First-principles data

We ran DFT-HSE06 on Ga₃In₂NiY₃ in No. 189 and found that its calculated band gap E_g is 0.00 eV.
We ran HISS on a (100) film of Ni₂PtCo₃ (≈11-Å-thick layer with the outermost Ni substituted by Pd, indices in the ordered crystal's lattice basis) and found that its calculated band gap E_g is 0.00 eV.